{"compound": "[V(C2H5NO2)(OH)(H2O)4]2+ (solvent: water)", "system": "octahedral, triplet, ligand bound by 1 carboxyl O, protonated at amine N; ligand, in any protonation state: glycinate", "method": "B3LYP-D4/C-PCM with 12 explicit outer waters", "average V–O bond distance for coordinated carboxy groups [Å]": 2.008, "d_avg(V–OH) [Å]": 1.872, "mean V–O(aqua) distance [Å]": 2.071, "number of solute–outer water hydrogen bonds with the solute as donor": 10, "number of HOH···solute hydrogen bonds from the outer waters": 2}